Task: estimate the HSEsol result for a (010)-oriented Ca2N2I surface (C2/c, No. 15) (slab thickness = 8.1 Å).
Answer: calculated smallest direct gap 1.569 eV

Task: estimate the vdW-DF3-opt2 result for InGa2N2As (Imm2, No. 44).
Answer: energy of formation -0.14 eV per atom

Task: estimate the DD-r2SCANH result for chalcopyrite CuBSe2.
Answer: calculated widest gap near the Fermi level 2.339 eV and calculated gap between filled and empty levels 2.339 eV

Task: estimate the vdW-DF-C09 result for the (110) face of Ti-Mo-Co compound Ti4MoCo3 (P4/mmm, No. 123) (slab thickness = 4.3 Å) (remark: doubtful).
Answer: density of states within about 0.2 eV of the Fermi level 1.041 states/eV per atom

Task: estimate the r2SCAN result for the (101) face of Mg-Hf-Ir compound MgHf2Ir3 (P4/mmm, No. 123) (slab thickness = 6.0 Å).
Answer: surface energy 2.39 J/m²

Q: What does r2SCAN give for the (010) face of barium lanthanum antimonide BaLa5Sb6 (C2/m, No. 12) (slab thickness = 20.8 Å)?
A: The mean distance to the nearest neighbour is 3.203 Å, the distance between the film's outermost nuclei is 19.43 Å and the shortest distance between two atoms is 3.120 Å.

Task: estimate the PET-MAD-S 1.6+D3(BJ) (machine-learned potential) result for InAl4AsPSb3 (Cm, No. 8).
Answer: shear modulus (Hill average) 31.06 GPa, Young's modulus (Hill average) 79.15 GPa, highest zone-centre vibration of the computed cell 398.5 cm⁻¹, energy of mixing from InAl4As2Sb3 and InAl4P2Sb3 in the Cm structure 0.415 meV/atom, Poisson's ratio (Hill average) 0.274 and Vickers hardness (empirical estimate) 4.691 GPa

Q: What does HSE06 give for a (001)-oriented BaNCOI surface (Pnma, No. 62) (slab thickness = 17.7 Å)?
A: The electron affinity is 1.38 eV.